Calculated properties

cubic BN, nickel substituting for boron, total magnetization (μB): 3 for q = 0, 2 for q = -1 / HISS / offset ΔQ of the potential energy curve minima for charge states 0 and -1 0.68 amu^½ Å / largest atomic displacement between the 0 and -1 charge states 0.09 Å
reaction MoHCp(CO)3* → MoHCp(CO)2* + CO* on Mo(110) precovered with 11.4 H per nm², A = 1.75 nm² / harmonic transition-state theory on r2SCAN+rVV10//rev-vdW-DF2 (remark: the same calculation in rev-vdW-DF2 missed its lab check on clean surfaces' barriers; it may split as it lands; the saddle has no imaginary mode on a rigid slab; DFT didn't follow the whole path; the saddle is mainly another motion than the bond's breaking; may be too fast, as any rise to the separated fragments isn't counted) / log10 of the rate constant of the forward reaction in s⁻¹ at 200 °C 12.4 / log10 of the rate constant of the forward reaction in s⁻¹ at 300 °C 12.5 / log10 of the rate constant of the forward reaction in s⁻¹ at 400 °C 12.6
Y,V co-doped antipolar orthorhombic Pbca Hf0.5Zr0.5O2 with 9.38% Y and 9.38% V on the cation sites, σ = 0, single SQS configuration, Hf13Zr13Y3V3O64 / r2SCAN+rVV10 (remark: not checked against measurements; the polar phase is strongly distorted) / ΔE vs. Pca2_1 17.0 meV per formula unit
an extra Ni atom in amorphous Al3O3N, Fermi level at mid-gap / PBEsol on r2SCAN geometries (remark: not checked against measurements; a learned potential made the glass) / lowest-energy charge state 0.00 e
missing oxygen atom near the interface of o-Hf0.5Zr0.5O2(100) on a-Al2O3, 1.3 Å into the amorphous Al2O3 from interface 1, total charge +1, reaction: H in the O vacancy → the vacancy + H on a nearby anion / DFT-r2SCAN (remark: one path at one site in one model; the end is hardly a minimum; not checked against measurements) / reverse reaction barrier 0.03 eV / reaction energy 2.33 eV
amorphous In-Ga-Zn oxide (In:Ga:Zn = 5:1:6), Zn atom (bonded to 5 O; 3.97 Å from the defect) at interstitial H (charge +1; as a hydroxyl; nearest metals Zn at 2.5 Å, Zn at 2.5 Å, Zn at 2.5 Å, Zn at 2.6 Å and Zn at 2.8 Å) / HSE06 on r2SCAN geometries (remark: such values missed their lab check; a learned potential made the glass; includes a lasting rearrangement of the glass; the sign means little, as η is near 1) / ⁶⁷Zn NQCC (C_Q) -25.3 MHz
antipolar orthorhombic HfO2 (space group Pbca) with an anion-site N fraction of 3.12% and a compensating O-site vacancy fraction of 1.56%, Hf32O61N2 cell, energetically most favorable orientation of this phase when held to the polar phase's (001) plane at 0% equibiaxial strain / DFT (LDA) (remark: not checked against measurements) / ΔE vs. polar Pca21 film -13.9 meV per formula unit
silyl-transfer reaction RhCl(PF3)2 + SiHCl3 → Rh(SiCl3)(PF3)2 + HCl in the gas phase / r2SCAN-D4//ωB97X-D3(BJ) (remark: not checked against measurements; an atom bridges the metal and another atom in the product) / heat of reaction ΔH at 298 K 11.3 kJ mol⁻¹
ZrCl4 on hydroxylated MgO(111) (13.1 μ-OH per nm²), molecular adsorption, coverage 1.09 nm⁻² / HSE06-D3//r2SCAN+rVV10 (remark: not checked against measurements) / adsorption energy E_ads (negative = exothermic) -3.01 eV
uncovered (111) face of palladium, surface Pd atom (bonded to H and 9 Pd, and to Si of the adsorbate; 0.1 Å above the adsorbate-free surface's top heavy atom; one of 4 alike) beside reacted Si2H6 (split into 2 × SiH (on Pd) and 4 × H (on Pd)), adsorption density 0.95 nm⁻² / r2SCAN on r2SCAN+rVV10 geometries (remark: other products may be lower) / initial-state Bader charge of Pd (no core hole) -0.31 e / final-state Bader charge of Pd, including the core-hole charge -0.03 e / highest minus lowest initial-state Pd 3d5/2 core-level shift (CLS) among like atoms 0.10 eV
Au [Fm-3m, #225], Cr replacing Au at the peak of the γ-surface path for a 1/6[11-2] displacement on (111) / DFT-r2SCAN (remark: not checked against measurements) / E_seg at the site nearest the fault plane, negative for binding 0.067 eV / minimum segregation energy among sites near the fault, negative if attractive 0.002 eV / Δγ per 1% of sites (dilute random solution estimate) 2.4 mJ/m²
hydroxylated monoclinic HfO2(-111), with 2.3 terminal OH, 2.3 bridging OH and 2.3 H2O per nm², recoil ejection of Hf from the surface, kick along the outward normal to the Hf atom, which has 6 Hf-O bonds to the surface and lies 2.31 Å below the highest atom, 1.31 nm² cell at 0 K, one trajectory after a recoil of 20.85 eV, the departing fragment being the kicked atoms with any ligands that hung on them, less any that have broken away / r2SCAN molecular dynamics (remark: may be off, as the trajectory didn't conserve energy well) / F_restore on the departing fragment, t = 11.8 fs 7.15 eV/Å / F_restore on the departing fragment, t = 23.8 fs 8.19 eV/Å / F_restore on the departing fragment, t = 35.8 fs 7.54 eV/Å / F_restore on the departing fragment, t = 52.3 fs 4.44 eV/Å / F_restore on the departing fragment, t = 70.3 fs 5.41 eV/Å / F_restore on the departing fragment, t = 94.3 fs 3.16 eV/Å
amorphous SiO2 with 4.1 OH per nm², band of the antisymmetric C-H stretch of CH2 bonded to two C (mixed with the antisymmetric C-H stretch of CH2 bonded to C and Si; antisymmetric C-H stretch of CH3 bonded to C; one mode per cell) at the reacting site after the step O-H* + O-Si(nPr)Cl2* → (O)2Si(nPr)Cl* + HCl (earlier: Si(nPr)Cl3 binds at O-H and loses Cl as HCl), 1.5 nm² cell / r2SCAN+rVV10 (remark: such values missed their lab check in r2SCAN+rVV10; one small patch, and a learned potential made the glass; the product may have lower forms) / harmonic frequency 3064 cm^-1 / anharmonic vibrational frequency in the Morse approximation 2935 cm^-1 / harmonic wavenumber ν̃ of the deuterated analogue (D instead of H) 2270 cm^-1
V_Si near the Si4O5N2/Si(001) interface, d = 1.0 Å into Si from interface 1, site coordinated by 1 O and 3 Si atoms / HISS (remark: one site in one model; one charge is only metastable; its rebonding leaves an atom further out short of a bond; the same calculation in HSE06 missed its lab check) / defect level (+2/+1) above EV of silicon -0.22 eV
uncovered (111) face of In2O3 in its bixbyite form, surface In atom (bonded to 5 O, and to F of the adsorbate; 1.2 Å below the adsorbate-free surface's top heavy atom; one of 4 alike) beside reacted ClF3 (split into ClF2 (on In and O) and F (on In)), adsorption density 0.56 nm⁻² / r2SCAN on r2SCAN+rVV10 geometries (remark: other products may be lower) / initial-state Bader charge of In (no core hole) 1.97 e / final-state Bader charge of In, including the core-hole charge 2.42 e / highest minus lowest initial-state In 3d5/2 core-level shift (CLS) among like atoms 0.35 eV
B substituting for Si at the metastable form of the coincidence interface of Si-terminated NiSi2(111) with O-terminated α-quartz SiO2(0001), one impurity atom per 0.88 nm², near-coincidence match of 7:4 surface cells, in-plane rotation 19.1°, misfit accommodated by straining SiO2 2.4% and 2.4% / DFT-PBEsol (remark: the same calculation in r2SCAN missed its lab check; an idealized interface, with no sites tried inside the SiO2; the partner has distorted; the clean interface may be only metastable; the fracture surfaces are metastable; the conductor would break within itself first; the bare oxygen-rich face may have a lower form) / Δ(2γ_int) per solute atom in the Rice-Wang model, solute on the NiSi2 fracture surface (negative = embrittling) 0.15 eV
free-standing 2H-phase MoSe2 monolayer with one Se atom replaced by CH3 / rev-vdW-DF2 (remark: the same atoms are lower as another defect; a lower bound, as the guest's own compounds aren't counted; not checked against measurements) / ΔHf of the neutral defect, Mo-rich, C referenced to graphite and H to H2 gas 1.96 eV / ΔHf of the neutral defect, Se-rich, C referenced to graphite and H to H2 gas 2.89 eV
reaction Al(C2H5)(acac)* → Al(acac)* + C2H5* on Al-terminated Ni2Al3(10-11), acac: acetylacetonate / RPBE//rev-vdW-DF2 (remark: this method puts whole depositions too far uphill) / ΔEr (each adsorbed species calculated separately) 0.46 eV
protolytic elimination of HCl from HfCl4 + CH3CH2OH to form Hf(CH3CH2O)Cl3 in the gas phase / ωB97X-D3(BJ) / molar reaction entropy ΔrS at T = 298 K and p = 1 bar 0.0 J/(mol K) / ΣZPE(products) − ΣZPE(reactants) -10.8 kJ mol⁻¹
amorphous oxide of In and Zn in the atomic ratio 1:2, In atom (bonded to 6 O; to 5 O without the defect; 2.52 Å from the defect) at interstitial H (charge -1; as a hydroxyl; nearest metals Zn at 2.2 Å, In at 2.5 Å, Zn at 2.5 Å, Zn at 2.6 Å and Zn at 2.7 Å) / LAK on r2SCAN geometries (remark: such values missed their lab check, which had only other elements; a learned potential made the glass; it may ionize in a larger cell; metals trap two of the electrons, and in HSE06 such forms are almost never as stable as charge +1; includes a lasting rearrangement of the glass) / ¹¹⁵In NQCC (C_Q) -150 MHz
reaction MoCl5(g) + 39/4 SiH2I2(g) → MoSi2(s) + 5/4 SiCl4(g) + 13/2 SiHI3(g) + 13/2 H2(g) / r2SCAN+rVV10//rev-vdW-DF2 (remark: this method missed its lab check, putting depositions too far uphill) / reaction energy (electronic) -5.19 eV / ΔrG at 200 °C, pi = 1 bar for every gas -6.47 eV / ΔrG at 300 °C, pi = 1 bar for every gas -6.69 eV / ΔrG at 400 °C, pi = 1 bar for every gas -6.93 eV
amorphous Si3N4 (F: 4.3 nm⁻², NH: 4.3 nm⁻²), O atom (in O2; bonded to O, and to Si of the surface) of reacted O2 (split into O (on N) and O (on Si)), adsorption density 0.86 nm⁻² / PBEsol ΔSCF on r2SCAN+rVV10 geometries (remark: its lab check passed, but had no case like this; one small patch, and a learned potential made the glass; the surface is metastable, as it has a lower form; other products may be lower; less sure, as electrons probably drifted into a level that the hole pulls down) / O 1s BE (vs. E_vac of the adsorbate-free surface, one-point calibration to experiment) 536.28 eV
silicon-rich hydrogenated amorphous silicon nitride (SiN:H) with 13% H (modelled as Si52N56H16), one He atom / r2SCAN+rVV10 (remark: not checked against measurements; the glass is a bond-switching model) / median percolation barrier for permeation through 5 glass cells, each measured from the free gas 1.28 eV / ZPE-corrected permeation barrier (highest point on the lowest-barrier path through the glass, relative to the free gas, median of 5 cells) 1.36 eV / diffusion energy barrier ΔE_diff (top of the easiest pathway through the glass, with the lowest-energy site as zero), median value for 5 cells 1.24 eV / zero-point-corrected migration barrier (maximum along the most favorable pathway through the glass, referenced to the deepest site, median of 5 simulation cells) 1.28 eV
monoclinic ZrO2 [P2_1/c, #14], niobium-vacancy pair (Nb_{Zr}–V_{O}), charge -2, spin 1/2, on the O site with 4 Zr at a mean 2.21 Å, about C1 symmetry, nucleus: Zr with 6 O at 2.11 to 2.24 Å, 3.12 Å from the atom with the most spin / r2SCAN on HSE06 geometries (remark: hardly checked against measurements for such a metal; the isotropic part is numerically unsure by about 3 MHz; the isotropic part lacks core polarization; in a test radical the isotropic part was over 25% off the all-electron value) / ⁹¹Zr isotropic hyperfine coupling constant -11.3 MHz
wurtzite GaN, iron-lithium pair (Fe_{Ga}–Li_{i}), charge 0, Cs symmetry, local vibrational mode: the highest of 6 / DFT-r2SCAN / fractional contribution of the defect's lithium atom to the kinetic energy of the mode 0.43 / kinetic energy distribution (KED) fraction for the more strongly contributing of 2 N atoms located 1.88 Å from the defect Li 0.23 / proportion of the vibrational mode's kinetic energy carried by an N neighbour 1.88 Å away from the Li of the defect (lesser share of 2 such neighbours) 0.22 / vibration angle of the defect's Li atom with respect to the c-axis 90 degrees
fluorine-passivated Si(100)-2×1 surface with one fluorine atom on each dimer atom, etch step (*Si)2(*SiF)SiF + Cl2(g) → (*Si)2SiClF + *SiClF (Cl2 breaking the Si-Si dimer bond), in-plane cell area of 1.18 nm² / HSE06-D3(BJ)//r2SCAN+rVV10 (remark: not checked against measurements) / reactant adsorption energy (negative if bound) -0.21 eV
Cl-covered Ru(10-10) at a coverage of 4.4 Cl atoms/nm², starting from the clean surface, reaction Cl(g) → Cl(surface), cell area 0.92 nm² / RPBE//r2SCAN+rVV10 (remark: r2SCAN+rVV10 missed its lab check; its electronic state is in doubt; r2SCAN+rVV10's magnetism here may be an artefact) / average ΔE of reaction over the coverage range from zero to the present coverage -3.52 eV
isolated Rh atom dissolved in a-SiOₓ of composition x = 1.75, lowest-energy site per supercell, averaged over supercells / r2SCAN+rVV10 on r2SCAN geometries (remark: not checked against measurements; the glass is a bond-switching model; inside a band) / transition level ε(2+/+) measured from the VBM -0.79 eV
gas-phase DI process e⁻ + ZrCl4(PH3) → 2e⁻ + ZrCl4⁺ + PH3 / CCSD(T)//ωB97X-D3(BJ) (remark: not checked against measurements) / thermochemical onset at 0 K 11.80 eV
F-43m InSb containing 9.0×10²⁰ cm⁻³ of Te_Sb defects (6.25% of Sb sites), without spin-orbit coupling, r2SCAN+rVV10 cell size and shape kept as before doping, periodically spaced neutral dopants / LAK on r2SCAN geometries (remark: not checked against measurements) / shift of the valence band maximum on doping, referenced to the host atomic cores -0.112 eV / unfolded spectral weight of the valence band maximum 97 % / tellurium character of the valence band edge 2.9 % / shift of the conduction band minimum on doping, referenced to the host atomic cores -0.125 eV / retained spectral weight at the conduction band minimum (CBM) 99 % / tellurium character of the conduction band edge 2.5 %
overall reaction Ti(C6H6)2 (g) + 2SiH4 (g) → TiSi2 (s) + C6H6 (g) + 3C2H2 (g) + 4H2 (g) / ωB97M(2) with measured sublimation enthalpies and rev-vdW-DF2's formation energy of the solid (remark: the same calculation in ωB97M-V missed its lab check) / ΔH_rxn(298 K) 4.35 eV
rutile GeO2, niobium substituting for germanium, ground-state structure at each charge state q / DD-r2SCAN (remark: not checked against measurements) / transition level ε(+/0) measured from the VBM 3.44 eV / pressure coefficient of ε(+1/0) − EV 5 meV/GPa / pressure derivative of the (+1/0) level depth below the conduction-band minimum 47 meV/GPa